DFT results

LAK predicts that ZrMoSi4 (No. 3) (remark: doubtful: it includes the strain energy of another functional's geometry) has an enthalpy of formation of -0.33 eV/atom.
PBEsol predicts that ordered YTe0.5Se0.5 (No. 166) has an enthalpy of formation of -1.63 eV/atom.
MACE-MPA-0 (machine-learned potential) predicts that ordered MgS0.25Se0.25Te0.5 (No. 6) has an enthalpy of formation of -1.08 eV/atom.
PBE+D3(BJ) predicts that ZnSiO3 (R3m) has an enthalpy of formation of -1.68 eV/atom. Measurements on ZnSiO3 (phase not stated) find a formation enthalpy of -1262 kJ/mol.
PBEsol gives YSc2As3 (P4/mmm) (remark: doubtful: it includes the strain energy of another functional's geometry) an enthalpy of formation of -1.43 eV/atom.
MACE-MPA-0 (machine-learned potential) gives Pb3SeTe2 (No. 15) an enthalpy of formation of -0.47 eV/atom.
MACE-MPA-0 (machine-learned potential) predicts that ordered Ga0.5Al0.5As0.25Sb0.75 (No. 160) has an enthalpy of formation of -0.20 eV/atom.
PBEsol predicts that Sr2ZrSnO6 (I4/m) has an enthalpy of formation of -2.87 eV/atom.